First-principles data

## monoclinic Rb2Ge2Se5 [C2/c]
derived from G0W0 from HSE06 results
G₀W₀ quasiparticle gap opening relative to HSE06: 0.89 eV

## tetragonal MgGa2GeN4 [I-42m]
derived from G0W0 from HSE06 results
G₀W₀ quasiparticle gap opening relative to HSE06: 0.69 eV

## anti-Ruddlesden-Popper Ca4Sb2O [I4/mmm]
derived from G0W0 from HSE06 results
G₀W₀ quasiparticle gap opening relative to HSE06: 0.64 eV

## cubic barium stannate [Pm-3m]
derived from G0W0 from HSE06 results
G₀W₀ quasiparticle gap opening relative to HSE06: 0.91 eV

## tetragonal Mg2SnSiP4 [I-4]
derived from G0W0 from HSE06 results
G₀W₀ quasiparticle gap opening relative to HSE06: 0.43 eV

## cubic indium gallium oxide In3GaO6 [Ia-3]
derived from G0W0 from HSE06 results
G₀W₀ quasiparticle gap opening relative to HSE06: 0.80 eV

## cubic rubidium lead sulfide Rb2Pb2S3 [I213]
derived from G0W0 from HSE06 results
G₀W₀ quasiparticle gap opening relative to HSE06: 0.71 eV

## ZnBeTe2 [I-42d]
derived from G0W0 from HSE06 results
G₀W₀ quasiparticle gap opening relative to HSE06: 0.53 eV

## monoclinic BeWO4 (beryllium tungstate) [P2/c]
derived from G0W0 from HSE06 results
G₀W₀ quasiparticle gap opening relative to HSE06: 0.94 eV

## orthorhombic rubidium silver iodide RbAg2I3 [Cmcm]
derived from G0W0 from HSE06 results
G₀W₀ quasiparticle gap opening relative to HSE06: 0.82 eV

## tetragonal Cd4TeSeS2 [I-4]
derived from G0W0 from HSE06 results
G₀W₀ quasiparticle gap opening relative to HSE06: 0.42 eV